At the HSE06 level, AuCr(SO4)2 [C2/m] shows a highest Cr on-site moment magnitude within atom-centered spheres of 2.45 μB.
According to r²SCAN, LiLuW$_{2}$O$_{8}$ [P2/c] has an E$_{coh}$ with spin-orbit coupling of 6.37 eV atom⁻¹.
According to HSE06, scheelite-type zirconium germanate has a computed direct gap E$_{g}$^dir of 5.93 eV and a computed band gap including spin-orbit coupling of 5.77 eV.
According to r²SCAN+rVV10, Cs$_{6}$Cd$_{2}$O$_{5}$ [Cm] has a hole mass 21° off [101] of 2.8 m_e, a hole mass 21° off [10−1] of 13 m_e and a hole eff. mass (b direction) of 37 m_e.
According to r²SCAN, BaZnSn4 [Cmcm] has a ρλ along the worst axis of 69.9 ×10⁻¹⁶ Ω m².
At the r²SCAN level, Fr$_{2}$Ga$_{2}$As$_{2}$O$_{7}$ [Imm2] shows an electron mass parallel to the a-axis of 0.58 m_e, an electron effective mass along c of 1.3 m_e and an electron effective mass along the b axis of 1.6 m_e.
At the r²SCAN level, K3Sr2PaO6 [C2/m] shows an oxygen 2p occupation number per atom of 5.0 and an O 2p-band center vs. VBM (occupied states) of -1.07 eV.
According to r²SCAN, Hf2MoC3 [P-3m1] has a hafnium 5d occupation number per atom of 2.8, a molybdenum 4d occupation number per atom of 4.8, a carbon 2p occupation number per atom of 3.3 and an occupied C 2p band centre relative to E$_{F}$ of -3.91 eV.